Simulation summary

monoclinic hafnium oxide, N–Zr complex (Nᵢ–Zr_Hf), charge 0, spin 1/2, about C1 symmetry, nucleus: Hf with 7 O at 2.07 to 2.29 Å and 1 N at 2.21 Å, 2.21 Å from the atom with the most spin by r²SCAN on HSE06 geometries (remark: this charge is never the stable one; the isotropic part lacks core polarization) -> isotropic component of the ¹⁷⁷Hf hyperfine tensor -12.7 MHz, dipolar ¹⁷⁷Hf hyperfine coupling constant T (A∥ = a_iso + 2T) -0.24 MHz